DFT results

ordered Na0.5Li0.5NbO3 (No. 146), pressurized to 1.5 GPa; GGA-PBEsol; static dielectric constant: 40
Rb4Si2GeCS2 (No. 8), +2.4% strain applied along the [100] axis; PBE+D3; average electron effective mass: 0.26 m_e
ordered In0.75Ga0.25Se (No. 156), +1% strain applied along the [0001] axis; LDA; reciprocal of the direction-averaged inverse hole effective mass: 0.115 m_e; strain-induced change in total energy: 0.267 meV atom⁻¹; uniaxial stress (tension positive): 0.302 GPa
Na6SbBi (No. 187); SevenNet-0 (machine-learned potential) (remark: without LO-TO splitting); ω_max(Γ): 153 1/cm
HfO2 (No. 164), +5.4% [11-20]/[0001] shear strain; PBE+D3(BJ); static dielectric constant: 18; vs experimental value: HfO2 (phase not stated): static permittivity = 25 (gate dielectric)
KMgLuH6 (No. 156); SevenNet-0 (machine-learned potential) (remark: doubtful: it relaxed to a cell whose proportions differ from the given one's by over 8%); lowest zone-centre optic mode frequency (negative when imaginary): -708.0 1/cm
TaVO5 (Pmn21); GGA-PBE; formation energy from the elements: -2.5 eV per atom
GeCSe4 (Cc), +3.38% shear strain between [100] and [010]; PBEsol+D3(BJ); computed energy gap: 1.1 eV